DFT-PBEsol run on Cs2MnCdBr6 (P-3m1, No. 164), 1 + 1 superlattice finished: largest atomic spin magnetic moment = 4.377 μ_B, G_VRH = 4.33 GPa, Hill-averaged Young's modulus = 11.78 GPa, highest Γ-point phonon frequency of the simulation cell = 196.1 cm-1, ν (Hill average) = 0.361
PBEsol+U+SOC run on NpO2F2, sheet, two layers, parallel, O over O finished: largest atomic spin magnetic moment = 1.089 μ_B, magnitude of the largest atomic orbital magnetic moment = 1.922 μ_B
MGGAC run on LaPrS2Cl2 (P4mm, No. 99), 1 + 1 superlattice finished: largest atomic spin magnetic moment = 1.880 μ_B
DFT-PBEsol run on Hf2Zr2MnFe3 (P4/mmm, No. 123), 4 + 4 superlattice (remark: doubtful) finished: largest atomic spin magnetic moment = 0.136 μ_B